| compound | space group | method | result |
|---|---|---|---|
| orthorhombic CaAg₇Ga₅ | Imm2, orthorhombic | r²SCAN | Ca 3d PDOS at E_F (states/eV/Ca atom) 0.46; Ag 4d PDOS at E_F (states/eV/Ag atom) 0.052; Ga 4s PDOS at E_F (states/eV/Ga atom) 0.11; Ga 4p PDOS at E_F (states/eV/Ga atom) 0.33 |
| rhombohedral Zr₆RhPd | R3̄, rhombohedral | r²SCAN | Zr 4d PDOS at E_F (states/eV/Zr atom) 1.02; Rh 4d PDOS at E_F (states/eV/Rh atom) 0.44; Pd 4d PDOS at E_F (states/eV/Pd atom) 0.21 |
| trigonal La₄Ag₃Zn₂ | P3̄m1, trigonal | r²SCAN | La 5d PDOS at E_F (states/eV/La atom) 1.15; La 4f PDOS at E_F (states/eV/La atom) 0.13; Ag 4d PDOS at E_F (states/eV/Ag atom) 0.068; Zn 3d PDOS at E_F (states/eV/Zn atom) 0.014 |
| orthorhombic Sc₃Co₂Ga₉ | Immm, orthorhombic | r²SCAN | Sc 3d PDOS at E_F (states/eV/Sc atom) 0.32; Co 3d PDOS at E_F (states/eV/Co atom) 0.38; Ga 4s PDOS at E_F (states/eV/Ga atom) 0.011; Ga 4p PDOS at E_F (states/eV/Ga atom) 0.084 |
| orthorhombic FeCoGaAl | Pmmm, orthorhombic | r²SCAN | Fe 3d PDOS at E_F (states/eV/Fe atom) 0.98; Co 3d PDOS at E_F (states/eV/Co atom) 0.32; Ga 4s PDOS at E_F (states/eV/Ga atom) 0.010; Ga 4p PDOS at E_F (states/eV/Ga atom) 0.13; Al 3p PDOS at E_F (states/eV/Al atom) 0.071 |
| orthorhombic Pd₅Se | Cmmm, orthorhombic | r²SCAN | Pd 4d PDOS at E_F (states/eV/Pd atom) 0.71; Se 4p PDOS at E_F (states/eV/Se atom) 0.51 |
| Mg2Co5NiB2 | P4/mbm | r²SCAN | Co 3d PDOS at E_F (states/eV/Co atom) 0.65; Ni 3d PDOS at E_F (states/eV/Ni atom) 1.23; B 2p PDOS at E_F (states/eV/B atom) 0.18 |
| Sr9In3O2 | P-3m1 | r²SCAN | Sr 4d PDOS at E_F (states/eV/Sr atom) 0.54; In 5s PDOS at E_F (states/eV/In atom) 0.008; In 5p PDOS at E_F (states/eV/In atom) 1.23; O 2p PDOS at E_F (states/eV/O atom) 0.004 |
| tetragonal Sn₅Te₄S | I4/mmm, tetragonal | r2SCAN+rVV10 | Sn 5s PDOS at E_F (states/eV/Sn atom) 0.008; Sn 5p PDOS at E_F (states/eV/Sn atom) 0.055; Te 5s PDOS at E_F (states/eV/Te atom) 0.004; Te 5p PDOS at E_F (states/eV/Te atom) 0.020; S 3p PDOS at E_F (states/eV/S atom) 0.011 |
| CsCl-type TmAu | Pm3̄m, cubic | r²SCAN | Tm 5d PDOS at E_F (states/eV/Tm atom) 0.55; Au 5d PDOS at E_F (states/eV/Au atom) 0.072 |
| La4MgSn12 | Im-3m | r²SCAN | La 5d PDOS at E_F (states/eV/La atom) 0.38; La 4f PDOS at E_F (states/eV/La atom) 0.18; Sn 5s PDOS at E_F (states/eV/Sn atom) 0.068; Sn 5p PDOS at E_F (states/eV/Sn atom) 0.35 |
| tetragonal TiPd₉Sn₂ | P4/mmm, tetragonal | r²SCAN | Ti 3d PDOS at E_F (states/eV/Ti atom) 0.40; Pd 4d PDOS at E_F (states/eV/Pd atom) 0.094; Sn 5s PDOS at E_F (states/eV/Sn atom) 0.040; Sn 5p PDOS at E_F (states/eV/Sn atom) 0.28 |
| monoclinic V₄Ru₅Ir | C2/m, monoclinic | r²SCAN | V 3d PDOS at E_F (states/eV/V atom) 0.83; Ru 4d PDOS at E_F (states/eV/Ru atom) 0.44; Ir 5d PDOS at E_F (states/eV/Ir atom) 0.36 |
| monoclinic Ba₃Au₃In₈ | C2/m, monoclinic | r²SCAN | Ba 5d PDOS at E_F (states/eV/Ba atom) 0.53; Au 5d PDOS at E_F (states/eV/Au atom) 0.093; In 5s PDOS at E_F (states/eV/In atom) 0.076; In 5p PDOS at E_F (states/eV/In atom) 0.45 |
| monoclinic Ta₂NbSe₄ | C2/m, monoclinic | r²SCAN | Ta 5d PDOS at E_F (states/eV/Ta atom) 0.69; Nb 4d PDOS at E_F (states/eV/Nb atom) 0.75; Se 4p PDOS at E_F (states/eV/Se atom) 0.11 |
| monoclinic Cs₂Tl₂Sb | C2/c, monoclinic | r2SCAN+rVV10 | Tl 6s PDOS at E_F (states/eV/Tl atom) 0.007; Tl 6p PDOS at E_F (states/eV/Tl atom) 0.11; Sb 5s PDOS at E_F (states/eV/Sb atom) 0.003; Sb 5p PDOS at E_F (states/eV/Sb atom) 0.047 |
| tetragonal Ni₁₅CuZn₄ | P4/mmm, tetragonal | r²SCAN | Ni 3d PDOS at E_F (states/eV/Ni atom) 0.71; Cu 3d PDOS at E_F (states/eV/Cu atom) 0.29; Zn 3d PDOS at E_F (states/eV/Zn atom) 0.023 |
| orthorhombic Mg₆ZnSn | Amm2, orthorhombic | r²SCAN | Zn 3d PDOS at E_F (states/eV/Zn atom) 0.007; Sn 5s PDOS at E_F (states/eV/Sn atom) 0.042; Sn 5p PDOS at E_F (states/eV/Sn atom) 0.52 |
| tetragonal NiAgAl₂ | P4/mmm, tetragonal | r²SCAN | Ni 3d PDOS at E_F (states/eV/Ni atom) 0.28; Ag 4d PDOS at E_F (states/eV/Ag atom) 0.035; Al 3p PDOS at E_F (states/eV/Al atom) 0.21 |
| monoclinic La₄RuCu | C2/c, monoclinic | r²SCAN | La 5d PDOS at E_F (states/eV/La atom) 1.12; La 4f PDOS at E_F (states/eV/La atom) 0.11; Ru 4d PDOS at E_F (states/eV/Ru atom) 0.26; Cu 3d PDOS at E_F (states/eV/Cu atom) 0.11 |
| monoclinic Zr₃NbBi | C2/m, monoclinic | r²SCAN | Zr 4d PDOS at E_F (states/eV/Zr atom) 0.70; Nb 4d PDOS at E_F (states/eV/Nb atom) 0.99; Bi 6s PDOS at E_F (states/eV/Bi atom) 0.014; Bi 6p PDOS at E_F (states/eV/Bi atom) 0.13 |
| MgAg2 | I4/mmm | r²SCAN | Ag 4d PDOS at E_F (states/eV/Ag atom) 0.029 |
| hexagonal ErRh₃B₂ | P6/mmm, hexagonal | r²SCAN | Er 5d PDOS at E_F (states/eV/Er atom) 0.31; Rh 4d PDOS at E_F (states/eV/Rh atom) 0.39; B 2p PDOS at E_F (states/eV/B atom) 0.21 |
| orthorhombic LaY₂Si₄ | Immm, orthorhombic | r²SCAN | La 5d PDOS at E_F (states/eV/La atom) 0.42; La 4f PDOS at E_F (states/eV/La atom) 0.086; Y 4d PDOS at E_F (states/eV/Y atom) 0.50; Si 3p PDOS at E_F (states/eV/Si atom) 0.18 |
| monoclinic Tl₃Pu₂SnTe₆ | C2/m, monoclinic | r2SCAN+rVV10 | Te 5s PDOS at E_F (states/eV/Te atom) 0.002; Te 5p PDOS at E_F (states/eV/Te atom) 0.082 |
| hexagonal Hf₆BBi₂ | P6̄2m, hexagonal | r²SCAN | Hf 5d PDOS at E_F (states/eV/Hf atom) 0.39; B 2p PDOS at E_F (states/eV/B atom) 0.040; Bi 6s PDOS at E_F (states/eV/Bi atom) 0.002; Bi 6p PDOS at E_F (states/eV/Bi atom) 0.075 |
| V6W5Mo | Immm | r²SCAN | V 3d PDOS at E_F (states/eV/V atom) 0.77; W 5d PDOS at E_F (states/eV/W atom) 0.59; Mo 4d PDOS at E_F (states/eV/Mo atom) 0.54 |
| tetragonal Mg₄PdZn₃ | P4/mmm, tetragonal | r²SCAN | Pd 4d PDOS at E_F (states/eV/Pd atom) 0.13; Zn 3d PDOS at E_F (states/eV/Zn atom) 0.004 |
| Sc5Ni4Ge6 | Immm | r²SCAN | Sc 3d PDOS at E_F (states/eV/Sc atom) 0.45; Ni 3d PDOS at E_F (states/eV/Ni atom) 0.27; Ge 4s PDOS at E_F (states/eV/Ge atom) 0.007; Ge 4p PDOS at E_F (states/eV/Ge atom) 0.13 |
| orthorhombic Sc₂Pt₃ | Fdd2, orthorhombic | r²SCAN | Sc 3d PDOS at E_F (states/eV/Sc atom) 0.41; Pt 5d PDOS at E_F (states/eV/Pt atom) 0.14 |
| rhombohedral Ce₂Ni₅Zn₂ | R3̄m, rhombohedral | r²SCAN | Ce 5d PDOS at E_F (states/eV/Ce atom) 0.69; Ce 4f PDOS at E_F (states/eV/Ce atom) 2.39; Ni 3d PDOS at E_F (states/eV/Ni atom) 0.46; Zn 3d PDOS at E_F (states/eV/Zn atom) 0.018 |
| Ba2Mg2Zn3 | C2/m | r²SCAN | Ba 5d PDOS at E_F (states/eV/Ba atom) 1.13; Zn 3d PDOS at E_F (states/eV/Zn atom) 0.007 |